DFT results

r²SCAN+rVV10 gives a neutral Sb atom on Si's site in clean Si(001) 2×1 surface terminated by two atomic layers of Ge (2.36 nm² slab cell) (remark: includes a rearrangement of the surface) a mean length of the Sb atom's bonds to the host (in the third atomic layer (under a dimer row)) of 2.71 Å.